When a sodium-on-gallium substitution in zinc-blende gallium monoarsenide in F-43m, cubic (total magnetic moment 0 μB for q = 0 and 1 μB for q = -1) is calculated with HISS (remark: the spin is unsure; may be a broken-symmetry spin state; this method missed its lab check), the transition level above valence band (0/-1) is 0.32 eV and the transition level below conduction band (0/-1) is 1.40 eV.